DFT results

Within LAK on r2SCAN geometries, a Ga atom (neighbours O at 1.81, 1.86, 1.87 and 1.89 Å; nearest metal Ga at 2.93 Å; 4.45 Å from the defect) at an O vacancy (charge +1; the missing O was bonded to 3 Ga; nearest metals Ga at 1.7 Å, Ga at 1.7 Å, Ga at 2.5 Å, Ga at 3.1 Å and Ga at 3.1 Å) in a-Ga2O3 (remark: a learned potential made the glass; this form is never the stable one in HSE06) is found to have a net s spin on the atom (in its PAW sphere) of 0.002 electrons, a net p spin on the atom (in its PAW sphere) of 0.002 electrons and a net d spin on the atom (in its PAW sphere) of 0.000 electrons.
An O atom (neighbours Ga at 1.80 Å (which has 3 O), Zn at 1.98 Å (4 O), In at 2.13 Å (6 O); 2.23 Å from the defect) at an O vacancy (charge +1; the missing O was bonded to 2 In and 1 Ga; nearest metals Ga at 1.7 Å, In at 2.2 Å, In at 2.4 Å, Ga at 3.2 Å and Zn at 3.4 Å) in a-In–Ga–Zn–O with cation ratio In:Ga:Zn = 3:1:2 was studied in r2SCAN (remark: a learned potential made the glass; it may ionize in a larger cell; this form is never the stable one in HSE06), where its net s spin on the atom (in its PAW sphere) equals 0.004 electrons and its net p spin on the atom (in its PAW sphere) equals 0.053 electrons.